First-principles data

r²SCAN+rVV10//rev-vdW-DF2 gives the elementary step MoO(NH)Cl2* → MoONCl2* + H* on β-Mo2N(001) (Mo/N termination) (remark: this method puts whole depositions too far uphill) a reaction energy (each species adsorbed separately) of 0.08 eV.
GGA-PBEsol predicts that the layered Ruddlesden-Popper perovskite Sr5Ti4O13 ((001) film at -2% biaxial strain, space group Ccce, the ideal Ruddlesden-Popper cell's axes a ≤ b) (remark: not checked against measurements) has a lattice constant a of 3.808 Å, a lattice constant b of 3.808 Å, a lattice constant c of 36.409 Å, a volume per formula unit of 263.99 Å³ and a mean bond angle at the anions that join octahedra of 170.5 degrees.
a collision-limit estimate on CCSD(T)//PBE0-D3(BJ) predicts that the gas-phase reaction AlI3 → AlI2 + I (remark: not checked against measurements) has a log10 of an upper bound on the high-pressure rate constant in s⁻¹ (200 °C) of -18.6, a log10 of an upper bound on the high-pressure rate constant in s⁻¹ (300 °C) of -12.4 and a log10 of an upper bound on the high-pressure rate constant in s⁻¹ (400 °C) of -8.0.
r²SCAN+rVV10 predicts that the reaction HfH3* + Cl* + H2(g) → HfH4* + HCl(g) at a top Hf atom (originally bonded to 4 O and 3 Cl) on chlorinated monoclinic HfO2(-111) surface at a Cl coverage of 9.2 nm⁻² (in-plane supercell area: 1.31 nm2) (remark: not checked against measurements; includes the strain of a crowded layer; may include a rearrangement of the surface) has a reaction energy of the ligand's uptake of 1.90 eV.
rev-vdW-DF2 predicts that one Ne atom on free-standing pristine monolayer 1H-TaS2 (remark: r2SCAN+rVV10 missed its lab check on the few such cases measured) has an energy relative to the free gas (at the transition state for passing through) of 5.44 eV, an adsorption energy (in its physisorption well, negative if bound) of -0.041 eV, an energy relative to the free gas (in its well within the opening) of 5.37 eV, a barrier to pass through the sheet from its physisorption well of 5.48 eV and a barrier from its well within the opening to the highest point of its way through of 0.063 eV.
transition-state theory on r²SCAN+rVV10 gives the reaction Hacac → C5H8O2* (in which the surface's Si-Si bond parts; Hacac = acetylacetone (enol)) on H-terminated Si(100)-(2×1), one H per surface dimer atom (lateral cell area 1.18 nm², under 10 Pa of gas) (remark: this method missed its lab check on sticking probabilities; the product can fall back, so it assumes a further step that takes 1 s; with estimated vibrations) a log10 of the net rate per site in s⁻¹, ignoring competing reactions (150 °C) of -14.5, a log10 of the net rate per site in s⁻¹, ignoring competing reactions (250 °C) of -11.9, a log10 of the net rate per site in s⁻¹, ignoring competing reactions (350 °C) of -10.2 and a log10 of the net rate per site in s⁻¹, ignoring competing reactions (450 °C) of -9.5.
r²SCAN-D4//ωB97X-D3(BJ) gives the gas-phase DEA reaction RhH(CO)4 + e⁻ → Rh(CO)4 + H⁻ (remark: not checked against measurements) a thermochemical threshold energy at 0 K of 2.10 eV.
r²SCAN gives w-AlN with 50% Sc on the cation sublattice, ordered as complete columns parallel to c (fully relaxed Al24Sc24N48 supercell) (remark: the same calculation in r2SCAN+rVV10 missed its lab check) an optical permittivity perpendicular to c of 5.32 and an optical permittivity along c of 5.59.